r2SCAN+rVV10 predicts that cubic ordered Sn$_{0.125}$Ge$_{0.875}$ in P$\bar{4}$3m has a magnetization M of 0.00 μB/atom.